Calculated properties

* trigonal Cu2IrMg3 (10-10) in P-3m1, 7.6 Å film: rev-vdW-DF2 work function 3.56 eV